Simulation summary

SevenNet-l3i5 (machine-learned potential) gives BaTa2As2O11 (space group R-3m) (+1.5% shear strain between [1-100] and [11-20]) a ΔE vs. the undeformed cell of 0.572 meV per atom and a shearing stress of 0.752 GPa.
PBEsol gives Pd7PbP2 (space group I4/mmm) (+1.2% biaxial strain in the (001) plane) a ΔE vs. the undeformed cell of 4.015 meV per atom and an average in-plane stress (tensile positive) of 3.381 GPa.